DFT results

* heavily W-doped In2O3 (Ia-3) with 3.12% substitution on the In sublattice (9.5×10²⁰ cm⁻³), neutral dopant in a periodic supercell, site coordinated by 6 O, undoped r2SCAN lattice parameters, site symmetry 2, without SOC: LAK on r²SCAN geometries (remark: not checked against measurements; another form is close in energy, and other methods may prefer it) W-projected weight of the conduction-band edge 1.1 %, conduction band edge spin splitting (minority minus majority) 0.026 eV